First-principles data

According to HSE06+D3, a free-standing 2D crystal of In2Ga2SSe3 in Pm (2-layer stack) (remark: doubtful) has an E_vac − E_CBM of 4.19 eV. According to HISS, a (10-11)-oriented surface of ilmenite-type ZnTiO3 in R-3 (16.7 Å thick) has an E_vac − E_CBM of 2.98 eV. At the hybrid DFT (HSE06) level, a free-standing 2D crystal of MnC2O6 in R-3 (4-layer stack) shows an E_vac − E_CBM of 5.66 eV. According to DFT-PBEsol, a (100)-oriented surface of SrGaAlSe4 in P4/nbm (11.5 Å thick) has an E_vac − E_CBM of 3.99 eV. According to DFT (r2SCAN), a (10-10) film of Na3Ba3AsSb2 (about 7 Å thick (on the ordered crystal's own axes), with Ca for the outermost Ba) has an E_vac − E_CBM of 3.18 eV. According to hybrid DFT (HSE06), a neutral missing S atom (next to 1 Mo and 2 Nb) in a sheet of VMoNbS6 (cell size N_atoms = 27) (remark: doubtful) has an E_vac − E_CBM of 5.96 eV. At the hybrid DFT (HSE06) level, a (010)-oriented surface of Si3Ge2Sn in Cm (slab thickness 4.0 Å, H-passivated) shows an E_vac − E_CBM of 2.73 eV. According to DFT (r2SCAN), a (11-20)-oriented surface of CdZn4Se4Te in R3m (6.1 Å thick) has an E_vac − E_CBM of 3.60 eV. At the r2SCAN+D3(BJ) level, a (101)-oriented surface of Rb4SSe in P4/mmm (4.5 Å thick) shows an E_vac − E_CBM of 0.87 eV. At the PBEsol+D3 level, a free-standing 2D crystal of BiSbSeTe2 in R-3m (2-layer stack) shows an E_vac − E_CBM of 4.72 eV. At the N12-SX level, a (100)-oriented surface of Cs2MgCl4 in I4/mmm (7.6 Å thick) shows an E_vac − E_CBM of 1.39 eV. At the sX-LDA level, a (11-20)-oriented surface of B2PSb in R3m (6.9 Å thick) shows an E_vac − E_CBM of 4.74 eV. At the TM level, a (010)-oriented surface of K2AgAuS2 in C2/m (9.5 Å thick) shows an E_vac − E_CBM of 2.40 eV. At the hybrid DFT (HSE06) level, a (010)-oriented surface of InGa4As5 in Cm (8.1 Å thick) shows an E_vac − E_CBM of 3.71 eV. At the optB88-vdW level, a (10-10) slab of AlSiO3 (roughly 8 angstroms thick, using the ordered phase's crystallographic axes) shows an E_vac − E_CBM of 2.44 eV. According to optPBE-vdW, a (110)-oriented surface of BiF3 in Cmcm (13.7 Å thick) has an E_vac − E_CBM of 2.92 eV.